Computed values

Calculations on interstitial hydrogen in amorphous indium gallium zinc oxide (In:Ga:Zn = 2:3:1) with HSE06 + transition-state theory with r2SCAN prefactors (remark: a learned potential made the glass; the activation energy is too high, to judge by measurements) yield a standard deviation over samples of the activation energy of the defect's diffusivity (charge +1, 100 to 400 °C) of 0.15 eV. Calculations on the gas-phase dissociation GeCl3(NC4H8)⁺ → GeCl2(NC4H8) + Cl⁺ (ligand: pyrrolidino) with ωB97M-V//ωB97X-D3(BJ) (remark: not checked against measurements) yield a dissociation energy at 0 K of 8.64 eV. Calculations on the loss of Cl⁻ from CHClI2 on gas-phase electron attachment to leave neutral CHI2 with ωB97M-V//ωB97X-D3(BJ) (remark: not checked against measurements) yield a thermochemical threshold energy at 0 K of -0.44 eV. With rev-vdW-DF2, we obtain for the reaction COH* → OH* + C* on Ni/Si-terminated NiSi(111) (remark: not checked against measurements; the surface itself rearranges) a reaction energy (each species adsorbed separately) of -1.45 eV. Calculations on a free-standing (100) nanofilm (thickness 1.12 nm) of PtSi in Pnma, No. 62 (16 atomic layers, Si termination top and bottom, bulk-truncated d12(Si–Pt) = 0.96 Å) with RPBE on rescaled r2SCAN geometries yield a density of states at the Fermi level of 0.231 states/(eV atom). With PBEsol on rescaled r2SCAN geometries, we obtain for a free-standing (111) nanofilm (thickness 3.11 nm) of Ir in Fm-3m, No. 225 (14 monolayers) (remark: this method missed its lab check on elements' work functions) a work function of 5.62 eV. With r2SCAN+rVV10, we obtain for the 180° domain wall on (31-40) in wurtzite AgI (an IDB* with a kink every 3½ cells, whose step moves those kinks) (remark: this method missed its lab check) an expansion across the wall of -23 pm. Calculations on the reaction Sc(acac)3* → Sc(CH3C(O)CHC(CH2)O)(acac)2* + H* on Al/Sc-terminated Al3Sc(111) (acac: acetylacetonate) with RPBE//rev-vdW-DF2 yield an energy of the transition state relative to the gas-phase reactant of 1.84 eV. Calculations on w-ZnO:Ca with Ca at 41.7% of cation sites (cell and ions relaxed to zero stress, single Zn28Ca20O48 SQS cell) with HSE06 hybrid DFT (remark: this method missed its lab check) yield a calculated band gap (counting any defect levels) of 3.42 eV. Calculations on a ferromagnetic Ni(111) slab with one Si-for-Ni substitution 2.0 Å below the surface with rev-vdW-DF2 yield a height of Si above the clean surface's top atoms of -1.98 Å, a displacement of Si from the lattice site of 0.01 Å, a distance from Si to the nearest Ni of 2.43 Å, a Bader charge of Si of 0.54 e, a change in the slab's magnetic moment of -2.9 μB and a largest displacement of a host atom of 0.02 Å. Calculations on the reaction SiI3N(C(CH3)(NCH3))(CH3)* → SiI2N(C(CH3)(NCH3))(CH3)* + I* on Ni-terminated δ-Ni2Si(100) (axes b < a < c) with harmonic transition-state theory on rev-vdW-DF2 (remark: this method missed its lab check on barriers) yield a log10 of the backward rate constant in s⁻¹ (300 °C, per site at unit coverages) of -7.2 and a log10 of the reaction probability per collision from the gas (300 °C) of 0.0. Calculations on the etch step H(g) → H (on its neighbour O), with none of the surface's bonds parted (the first reaction of H• near the Si-O back bond of (*O)2(*S)SiF; S in place of one of the site's O neighbours) on silanol-terminated alpha-cristobalite SiO2 (101) surface, 4.9 OH nm⁻², all single silanols (cell area 1.63 nm²) with ωB97M-V//r2SCAN+rVV10 (remark: not checked against measurements) yield an adsorption energy before reaction (negative if bound) of 0.04 eV and a reaction energy (from the separated reactants to the product) of 0.89 eV.